| crystal | case | theory | remark | length of the H–H bond in the adsorbed state [Å] |
|---|---|---|---|---|
| H2 adsorbed on Rh(211) precovered with 2.2 (EtCp) per nm² | 1.78 nm² cell | rev-vdW-DF2 | it may split as it lands; the search may have missed a lower arrangement of the layer | 0.76 |